Task: estimate the PBE0-D3(BJ)//ωB97X-D3(BJ) result for the gas-phase ligand-exchange reaction ScCl3 + SiH2Cl2 → ScHCl2 + SiHCl3 (remark: not checked against measurements).
Answer: ΔH_r(T = 298 K) 127.6 kJ mol⁻¹

Q: What does ωB97M-V//ωB97X-D3(BJ) give for SiHCl3 + HI → SiHCl2I + HCl (gas-phase protonolysis)?
A: The ΔH_r(T = 298 K) is 21.6 kJ mol⁻¹, the reaction Gibbs energy Δ_rG at 100 °C and 1 bar is 18.3 kJ mol⁻¹, the reaction Gibbs energy Δ_rG at 200 °C and 1 bar is 17.5 kJ mol⁻¹, the reaction Gibbs energy Δ_rG at 300 °C and 1 bar is 16.6 kJ mol⁻¹ and the reaction Gibbs energy Δ_rG at 400 °C and 1 bar is 15.8 kJ mol⁻¹.

Q: What does r²SCAN+rVV10//PBE0-D3(BJ) give for the gas-phase reaction CF2CCHCCF → CFCCHCCF + F (remark: not checked against measurements)?
A: The ΔH_r(T = 298 K) is 453.8 kJ mol⁻¹.

Task: estimate the r²SCAN-D4//PBE0-D3(BJ) result for the gas-phase reaction SiH2(NMe2)2 + H2O → SiH2(NMe2)(OH) + HNMe2 (remark: not checked against measurements).
Answer: 298 K reaction enthalpy -38.5 kJ mol⁻¹

Q: What does CCSD(T)//PBE0-D3(BJ) give for the gas-phase reaction AlBr2Cl → AlBrCl + Br (remark: not checked against measurements)?
A: The ΔH_r(T = 298 K) is 411.2 kJ mol⁻¹.

Q: What does PBE0-D3(BJ)//ωB97X-D3(BJ) give for the gas-phase reaction Si(CH3)3(N(CH3)2) + Si(NH2)4 → Si(CH3)3(NH2) + Si(NH2)3(N(CH3)2) (second reactant: a molecular model of an amino group; surface modeled: silicon nitride) (remark: not checked against measurements)?
A: The ΔH_r(T = 298 K) is 2.2 kJ mol⁻¹.

Q: What does ωB97M-V//ωB97X-D3(BJ) give for the gas-phase reaction Hf(CH3O)(MeCp)2(CH3) + cyclo[OSiH2OSiH2] → Hf(OSiH2OSiH2OCH3)(MeCp)2(CH3) (second reactant: a molecular model of a siloxane ring of two Si; surface modeled: silica) (remark: not checked against measurements)?
A: The ΔH_r(T = 298 K) is -166.4 kJ mol⁻¹, the reaction Gibbs energy Δ_rG at 100 °C and 1 bar is -103.9 kJ mol⁻¹, the reaction Gibbs energy Δ_rG at 200 °C and 1 bar is -85.6 kJ mol⁻¹, the reaction Gibbs energy Δ_rG at 300 °C and 1 bar is -67.2 kJ mol⁻¹ and the reaction Gibbs energy Δ_rG at 400 °C and 1 bar is -48.7 kJ mol⁻¹.

Q: What does ωB97M-V//PBE0-D3(BJ) give for the gas-phase reaction AsH3 + H2O → AsH2(OH) + H2 (remark: not checked against measurements)?
A: The 298 K reaction enthalpy is 46.6 kJ mol⁻¹, the Gibbs free energy of reaction at 298 K and 1 bar is 52 kJ mol⁻¹, the Gibbs free energy of reaction at 500 K and 1 bar is 55 kJ mol⁻¹ and the Gibbs free energy of reaction at 700 K and 1 bar is 57 kJ mol⁻¹.

Q: What does PBE0-D3(BJ)//ωB97X-D3(BJ) give for SiCl4 + CH3OH → SiCl3OCH3 + HCl (gas-phase protonolysis)?
A: The ΔH_r(T = 298 K) is -23.9 kJ mol⁻¹.

Task: estimate the PW6B95-D3(BJ)//ωB97X-D3(BJ) result for the gas-phase reaction NH3 + Si(OH)(OSiH3)3 → H2O + Si(NH2)(OSiH3)3 (second reactant: a molecular model of a lone silanol; surface modeled: silica) (remark: not checked against measurements).
Answer: ΔH_r(T = 298 K) 43.5 kJ mol⁻¹

Q: What does r²SCAN-D4//PBE0-D3(BJ) give for the gas-phase reaction RuCpEt(CO)2 + H2O → RuCp(OH)(CO)2 + C2H6 (remark: not checked against measurements)?
A: The 298 K reaction enthalpy is 14.1 kJ mol⁻¹.

Q: What does CCSD(T)//PBE0-D3(BJ) give for the gas-phase reaction Zn(NEt2)2 + H2O → Zn(NEt2)(OH) + HNEt2 (remark: not checked against measurements)?
A: The 298 K reaction enthalpy is -6.7 kJ mol⁻¹.

Task: estimate the CCSD(T)//ωB97X-D3(BJ) result for the reaction of MoCl5 with SiHCl3 to form Mo(SiCl3)Cl4 and HCl in the gas phase (remark: not checked against measurements).
Answer: ΔH_r(T = 298 K) 44.2 kJ mol⁻¹

Q: What does RPBE//PBE0-D3(BJ) give for the gas-phase reaction Al(C2H5)Cl2 → AlCl2 + C2H5 (remark: not checked against measurements)?
A: The ΔH_r(T = 298 K) is 277.4 kJ mol⁻¹.

Q: What does ωB97M-V//PBE0-D3(BJ) give for the gas-phase reaction TiCp2HCl → TiCp2 + HCl (remark: not checked against measurements; unsure, as CCSD(T) disagrees)?
A: The 298 K reaction enthalpy is 172.7 kJ mol⁻¹, the Gibbs free energy of reaction at 298 K and 1 bar is 123 kJ mol⁻¹, the Gibbs free energy of reaction at 500 K and 1 bar is 91 kJ mol⁻¹ and the Gibbs free energy of reaction at 700 K and 1 bar is 60 kJ mol⁻¹.

Task: estimate the CCSD(T)//ωB97X-D3(BJ) result for the bimolecular gas-phase insertion step SiH2 + SiH2I2 → SiH2ISiH2I.
Answer: ΔH_r(T = 298 K) -232.3 kJ mol⁻¹

Task: estimate the ωB97M-V//ωB97X-D3(BJ) result for the gas-phase reaction SiCl(CH3)3 + SiH3OSiOSiH3 → Si(CH3)3(SiCl(OSiH3)2) (second reactant: a molecular model of a twofold Si, which is a silylene; surface modeled: silica) (remark: not checked against measurements).
Answer: ΔH_r(T = 298 K) -118.3 kJ mol⁻¹, reaction Gibbs energy Δ_rG at 100 °C and 1 bar -58.1 kJ mol⁻¹, reaction Gibbs energy Δ_rG at 200 °C and 1 bar -40.3 kJ mol⁻¹, reaction Gibbs energy Δ_rG at 300 °C and 1 bar -22.5 kJ mol⁻¹ and reaction Gibbs energy Δ_rG at 400 °C and 1 bar -4.6 kJ mol⁻¹

Task: estimate the r²SCAN-D4//ωB97X-D3(BJ) result for the gas-phase ligand exchange WH2Cp2 + Al(CH3)3 → WH2(CH3)Cp + Al(CH3)2Cp (remark: not checked against measurements).
Answer: ΔH_r(T = 298 K) 211.0 kJ mol⁻¹

Q: What does ωB97M(2)//PBE0-D3(BJ) give for the gas-phase reaction Al(C2H5)2(dmap) → Al(dmap) + CH3CH2CH2CH3 (dmap: 1-dimethylamino-2-propoxide) (remark: not checked against measurements)?
A: The ΔH_r(T = 298 K) is 126.0 kJ mol⁻¹.

Task: estimate the ωB97M(2)//PBE0-D3(BJ) result for the gas-phase reaction Sc(NiPr2)3 → ScH(NiPr2)2 + iPrN=CMe2 (remark: not checked against measurements).
Answer: 298 K reaction enthalpy 175.6 kJ mol⁻¹

Task: estimate the r²SCAN-D4//ωB97X-D3(BJ) result for the homogeneous gas-phase conversion of RhCl(CO)2 to Rh(N(CH3)2)(CO)2 by ligand exchange with Al(N(CH3)2)3 releasing Al(N(CH3)2)2Cl (remark: not checked against measurements).
Answer: ΔH_r(T = 298 K) -33.4 kJ mol⁻¹

Task: estimate the ωB97M(2)//PBE0-D3(BJ) result for the gas-phase reaction Ga(OEt)3 → GaH(OEt)2 + MeCHO (remark: not checked against measurements).
Answer: 298 K reaction enthalpy 102.8 kJ mol⁻¹

Q: What does r²SCAN-D4//ωB97X-D3(BJ) give for the gas-phase protolysis MoOCl4 + HCOOH → MoO(HCOO)Cl3 + HCl (remark: the same calculation in ωB97M-V missed its lab check on transition metals' reaction enthalpies)?
A: The ΔH_r(T = 298 K) is -0.3 kJ mol⁻¹.

Task: estimate the ωB97M-V//PBE0-D3(BJ) result for the gas-phase reaction Ti(OtBu)4 + NH3 → Ti(NH2)(OtBu)3 + tBuOH (remark: not checked against measurements).
Answer: 298 K reaction enthalpy 74.5 kJ mol⁻¹, Gibbs free energy of reaction at 298 K and 1 bar 61 kJ mol⁻¹, Gibbs free energy of reaction at 500 K and 1 bar 48 kJ mol⁻¹ and Gibbs free energy of reaction at 700 K and 1 bar 35 kJ mol⁻¹

Q: What does r²SCAN+rVV10//PBE0-D3(BJ) give for the gas-phase reaction BH2N(CH3)2 → CH3NCH2 + BH3 (remark: not checked against measurements)?
A: The ΔH_r(T = 298 K) is 268.8 kJ mol⁻¹.

Task: estimate the CCSD(T)//PBE0-D3(BJ) result for the gas-phase reaction BiH2(iPr) → BiH3 + propene (remark: not checked against measurements).
Answer: 298 K reaction enthalpy 89.9 kJ mol⁻¹

Task: estimate the PBE0-D3(BJ) result for the gas-phase reaction Si(OMe)3(StBu) → Si(OMe)3(SH) + Me2C=CH2 (remark: not checked against measurements).
Answer: 298 K reaction enthalpy 83.1 kJ mol⁻¹ and entropy of reaction at 298 K and 1 bar 195 J/(mol K)

Q: What does CCSD(T)//PBE0-D3(BJ) give for the gas-phase reaction GeMe4 + H2S → GeMe3(SH) + CH4 (remark: not checked against measurements)?
A: The 298 K reaction enthalpy is -67.5 kJ mol⁻¹.

Q: What does ωB97M-V//ωB97X-D3(BJ) give for the gas-phase oxidative addition IrCp(CO) + SiH2Cl2 → Ir(SiH2Cl)CpCl(CO) (remark: this method missed its lab check on transition metals' reaction enthalpies; strong spin-orbit coupling is left out)?
A: The ΔH_r(T = 298 K) is -217.2 kJ mol⁻¹, the reaction Gibbs energy Δ_rG at 100 °C and 1 bar is -147.0 kJ mol⁻¹, the reaction Gibbs energy Δ_rG at 200 °C and 1 bar is -127.4 kJ mol⁻¹, the reaction Gibbs energy Δ_rG at 300 °C and 1 bar is -107.9 kJ mol⁻¹ and the reaction Gibbs energy Δ_rG at 400 °C and 1 bar is -88.5 kJ mol⁻¹.

Task: estimate the CCSD(T)//PBE0-D3(BJ) result for the gas-phase reaction SiHCl3 → SiCl3 + H (remark: not checked against measurements).
Answer: ΔH_r(T = 298 K) 388.1 kJ mol⁻¹

Q: What does r²SCAN-D4//ωB97X-D3(BJ) give for the gas-phase reaction Ru(EtCp)(dmpd) + Si(OH)4 → Ru(OSi(OH)3)(dmpd) + EtCpH (second reactant: a molecular model of a silanol, in a model with no Si-H; surface modeled: silica; EtCpH: 1-ethylcyclopentadiene, dmpd: 2,4-dimethylpentadienyl) (remark: not checked against measurements; the new group bends back onto the metal, which a surface may not allow)?
A: The ΔH_r(T = 298 K) is 173.5 kJ mol⁻¹.

Task: estimate the CCSD(T)//PBE0-D3(BJ) result for the gas-phase reaction CH3CH(CH3)NH2 → CH3CHCH2 + NH3 (remark: not checked against measurements).
Answer: ΔH_r(T = 298 K) 60.0 kJ mol⁻¹